We ran HSE06 hybrid DFT on vacancy-compensated ZrO₂:Al (space group Pca21, 12.5 at.% Al on a cation basis, 3.12% of O sites empty, dopants filling neighboring cation planes ⊥ c in turn) (stress-free, Zr28Al4O62 cell, single domain, axis 1 the long one and 3 along the polarization as counted from fluorite) (remark: not checked against measurements; the polar phase is strongly distorted) and found that its piezoelectric constant d33,f of a clamped film (along c) is -14.96 pm/V. When polar orthorhombic (Pca21) Hf0.25Zr0.75O2 with Ga on 12.5% of the cation sites and compensating vacancies on 3.12% of the O sites (stress-free, one quasi-random Zr21Hf7Ga4O62 cell, single domain, axis 1 the long one and 3 along the polarization as counted from fluorite) is calculated with DFT (PBEsol) (remark: not checked against measurements; the polar phase is strongly distorted), the piezoelectric constant d33,f of a clamped film (along c) is -4.00 pm/V. When Sc- and Mo-codoped o-ZrO₂ (Pca2₁), Sc at 12.5% and Mo at 6.25% of the cation sublattice (stress-free, one quasi-random Zr26Sc4Mo2O64 cell, single domain, axis 1 the long one and 3 along the polarization as counted from fluorite) is calculated with r2SCAN+rVV10 (remark: not checked against measurements), the piezoelectric constant d33,f of a clamped film (along c) is -5.64 pm/V. We ran DFT (PBEsol) on polar o-HfO₂ with 12.5% of the cations replaced by Sc and 3.12% of the O sites left vacant as compensation ((001) film at 0% biaxial strain, one quasi-random Hf28Sc4O62 cell, single domain, axis 1 the long one and 3 along the polarization as counted from fluorite) (remark: not checked against measurements) and found that its piezoelectric constant d33,f of a clamped film (along its normal) is -2.28 pm/V.